Calculations on Ti(Hf) in hafnium titanate (I4_1/a) with r2SCAN with HSE06 band edges yield a (2-/-) level's depth below the conduction band minimum of 0.62 eV.
With r2SCAN with HSE06 band edges, we obtain for V(O) in MgHf2O5 (Cmcm) (site 8f at 0 0.05 0.11) (remark: further charges may be stable) a (-/0) level's depth below the conduction band minimum of 0.69 eV.
With DD-RSH-CAM, we obtain for Zn(i) in anatase titanium dioxide (I4_1/amd) (remark: further charges may be stable; this method failed its lab check on such levels) a (+/2+) level's depth below the conduction band minimum of 0.43 eV.
Calculations on H(i) in zirconium titanate (P2/c) with DD-RSH-CAM yield a donor ionization energy (0/+) of 1.25 eV and a (-/0) level's depth below the conduction band minimum of 0.54 eV.
Calculations on V(F) in Ba2Ti4O9F2 (C2/m) with DD-RSH-CAM (remark: further charges may be stable) yield a donor ionization energy (0/+) of 0.40 eV.
With DD-RSH-CAM, we obtain for Ba on Cs's site in Cs3LiTi7O16 (P1) (site 1a at 0.69 0.32 1.02) (remark: further charges may be stable) a donor ionization energy (0/+) of 1.48 eV.
Calculations on interstitial H in Ba2In2O5 (Ima2) with r2SCAN with HSE06 band edges yield a (-/+) level's depth below the conduction band minimum of 0.15 eV.
Calculations on Zn(i) in zinc rhodium oxide spinel with r2SCAN with HSE06 band edges yield a (2-/-) level's depth below the conduction band minimum of 0.02 eV.
With r2SCAN with HSE06 band edges, we obtain for Ni(Mg) in magnesium orthovanadate (R-3m) a (-/0) level's depth below the conduction band minimum of 0.55 eV.
With r2SCAN with HSE06 band edges, we obtain for interstitial Ca in CaWO4 (I41/a) (remark: further charges may be stable) a donor ionization energy (0/+) of 1.01 eV.
Calculations on interstitial Zn in Ag2Zn3F8 (C2/m) with r2SCAN with HSE06 band edges (remark: further charges may be stable) yield a (0/2+) level's depth below the conduction band minimum of 0.81 eV.
With DD-RSH-CAM, we obtain for Nb(Zr) in Ca2ZrO4 (Pbam) a (-/0) level's depth below the conduction band minimum of 1.11 eV.
With HSE, we obtain for Ge vacancy in Ge7Si9 (Pm) (site 1a at 0.63 0 0.63) (remark: further charges may be stable) a (2-/-) level's depth below the conduction band minimum of 0.22 eV.
Calculations on V(O) in BaSr3Ti4O12 (I4mm) (site 8c at 0.25 0.25 0.51) with DD-RSH-CAM (remark: further charges may be stable; By its imaginary polar vibration the perfect crystal would distort at 0 K, and these numbers are for the undistorted form) yield a (+/2+) level's depth below the conduction band minimum of 0.48 eV.
Calculations on Ni(W) in WMoSe4 (P-6m2) with HSE yield a (-/0) level's depth below the conduction band minimum of 0.60 eV.
Calculations on O(i) in indium tellurate (P321) with r2SCAN with HSE06 band edges yield a (2-/0) level's depth below the conduction band minimum of 0.09 eV.